At the harmonic transition-state theory on optB88-vdW//rev-vdW-DF2 level, the reaction Ir(cod)(Cp)* → Ir(cyclo[CCH2CH2CHCHCH2CH2CH])(Cp)* + H* on Ir(211) precovered with 1.6 (Cp) per nm² (1.82 nm² cell, cod: 1,5-cyclooctadiene) (remark: the same calculation in rev-vdW-DF2 missed its lab check on clean surfaces' barriers; the barrier may be far too high, as the path may not begin at the reactant's lowest pose; any barrier to entering the layer is left out; may be too fast, as any rise to the separated fragments isn't counted) shows a log10 γ (reaction probability per gas-phase collision with the surface, no blocking by the layer, 300 °C) of 0.0.
At the harmonic transition-state theory on RPBE//rev-vdW-DF2 level, CH₃OH* dissociation to CH₂OH* and H* on the Ru(0001) surface at a Cp precoverage of 1.3 nm⁻² (simulation cell of 1.59 nm² in the surface plane) (remark: any barrier to entering the layer is left out) shows a log10 γ (reaction probability per gas-phase collision with the surface, no blocking by the layer, 300 °C) of -11.7.
According to harmonic transition-state theory on r2SCAN+rVV10//rev-vdW-DF2, the reaction Mo(PhMe)2* → Mo(PhMe)* + PhMe* on Mo(110) precovered with 1.1 PhMe per nm² (1.75 nm² cell) (remark: the same calculation in rev-vdW-DF2 missed its lab check on clean surfaces' barriers; the barrier may be far too high, as the path may not begin at the reactant's lowest pose; the path may rise further; any barrier to entering the layer is left out; only an estimate, as no saddle converged; may be too fast, as any rise to the separated fragments isn't counted) has a log10 γ (reaction probability per gas-phase collision with the surface, no blocking by the layer, 300 °C) of 0.0.
At the harmonic transition-state theory on rev-vdW-DF2 level, the reaction Ni(acac)2* → Ni(acac)* + acac* on Ni/Si-terminated NiSi(111) precovered with 5.2 Cl per nm² (1.54 nm² cell, acac: acetylacetonate) (remark: this method missed its lab check on clean surfaces' barriers; the layer rearranges into a higher form than its reference, and a lower one may exist; the search may have missed a lower arrangement of the layer; a lower path may have been missed; any barrier to entering the layer is left out; the saddle is mainly another motion than the bond's breaking; may be too fast, as any rise to the separated fragments isn't counted; DFT didn't follow the whole path) shows a log10 γ (reaction probability per gas-phase collision with the surface, no blocking by the layer, 300 °C) of -0.7.
According to harmonic transition-state theory on RPBE//rev-vdW-DF2, the reaction Rh(C2H4)2(acac)* → Rh(C2H4)2* + acac* on Rh(211) precovered with 5.6 Al per nm² (1.78 nm² cell, acac: acetylacetonate) (remark: may be too fast, as any rise to the separated fragments isn't counted) has a log10 of the reaction probability per gas-surface collision at 300 °C of -3.0.